crystal  case  theory  remark  result
the reaction CH2* → CH* + H* on Si-terminated TaSi2(10-12)  -  rev-vdW-DF2  not checked against measurements; the surface itself rearranges  reaction energy (each species adsorbed separately) -0.17 eV
the reaction NH2N* → NHN* + H* on Ru(0001)  -  r2SCAN+rVV10//rev-vdW-DF2  not checked against measurements  reaction energy (each species adsorbed separately) -0.02 eV
the reaction SiHN(CH3)2* → SiN(CH3)2* + H* on Si-terminated Mo5Si3(110)  -  RPBE//rev-vdW-DF2  not checked against measurements  reaction energy (each species adsorbed separately) -0.40 eV
reaction Ta(HN(CH3)2)(N(CH3)2)3(NH)* → Ta(N(CH3)2)3(NH)* + HN(CH3)2* on N-terminated ε-TaN(10-11)  -  RPBE//rev-vdW-DF2  this method puts whole depositions too far uphill  reaction energy (each species adsorbed separately) -2.61 eV
native copper oxide modeled as Cu2O(100) with 5.6 bridging OH nm⁻²  reaction Ru(tmm)(CO)3 → Ru(tmm)(CO)2* + CO (Ru(tmm)(CO)3 = tricarbonyl(trimethylenemethane)ruthenium) at a full inhibitor layer of 3-hexyne (bound by hexyne + H* → C6H11*; 2.8 per nm²), 1.43 nm² surface unit cell  rev-vdW-DF2//r2SCAN+rVV10  not checked against measurements  reaction energy (from the separated reactants to the adsorbed products) 2.47 eV
elementary step CH2NC* → CH2* + CN* on CoSi(100) with mixed Co/Si termination  -  rev-vdW-DF2  not checked against measurements  reaction energy (each species adsorbed separately) 0.02 eV
CCHCO* dissociation into CHC* and CO* on Rh(211)  -  r2SCAN+rVV10//rev-vdW-DF2  not checked against measurements; the slab's lower magnetic state isn't used  reaction energy (each species adsorbed separately) -1.18 eV
surface dissociation step CH3CCHC(CH3)O* + * → CH3CCHCCH3* + O* on Al/Rh-terminated RhAl(110)  -  r2SCAN+rVV10//rev-vdW-DF2  not checked against measurements  reaction energy (each species adsorbed separately) -0.31 eV
beta-Si3N4 (0001) with 6.0 OH and 6.0 NH groups per nm²  reaction O-H* + MoCp2H2 → O-MoH(C5H5)2* + H2 (MoCp2H2 = bis(cyclopentadienyl)dihydridomolybdenum), 1.50 nm² surface unit cell  r2SCAN+rVV10  not checked against measurements; the slab has a lower form  reaction energy (from the separated reactants to the adsorbed products) -0.55 eV; reaction energy (from the separated reactants to the separated products) -0.48 eV; desorption energy of the gaseous product 0.07 eV
SiH3N(CH3)2(ads) → N(CH3)2(ads) + SiH3(ads) on IrSi(011) with Si termination, axes b < a < c  -  RPBE//rev-vdW-DF2  not checked against measurements; a pose with a barely broken bond is lower  reaction energy (each species adsorbed separately) -0.98 eV
aminated monoclinic HfO2(001), with 3.8 bridging NH2 and 3.8 bridging OH per nm²  etch step *Hf + *OH + HF(g) + HF(g) → *Hf-F + HF(g) + H2O(g) (HF turning OH into H2O, with a second HF as the proton's relay), surface unit cell of 1.06 nm²  ωB97M-V//r2SCAN+rVV10  not checked against measurements; other bonds change too; the surface is metastable, as it has a lower form  reaction energy (from the separated reactants to the separated products) -0.29 eV; reaction energy (from the separated reactants to the adsorbed products, before desorption) -2.16 eV; desorption energy of both gaseous products 1.87 eV
H-passivated Si(100)-2×1 with each dimer atom bonded to one H  reaction Si-H* + Si2H6 → Si-SiH3* + SiH4, 1.18 nm² surface unit cell  optB88-vdW//r2SCAN+rVV10  not checked against measurements  reaction energy (from the separated reactants to the adsorbed products) -0.57 eV; reaction energy (from the separated reactants to the separated products) -0.36 eV; desorption energy of the gaseous product 0.21 eV